DFT results

Crystal	Case	Functional	Remark	Result
amorphous SiO2 with 4.1 F per nm²	C atom (bonded to 2 H and 2 C; one of 2 alike) of intact adsorbed BuNH2, coverage 0.69 per nm²	r2SCAN ΔSCF on r2SCAN+rVV10 geometries	its lab check passed, but had no case like this; one small patch, and a learned potential made the glass; the surface is metastable, as it has a lower form	BE(C 1s) relative to E_vac of the surface prior to adsorption (single-line experimental calibration) 291.10 eV
m-hafnium oxide	Ta_Hf-Al_Hf complex, charge -1, spin 1/2, about C1 symmetry, nucleus: Hf with 7 O at 2.03 to 2.25 Å, 3.38 Å from the atom with the most spin	PBEsol on HSE06 geometries	-	N↑ − N↓ in the atom's Voronoi cell 0.008 electrons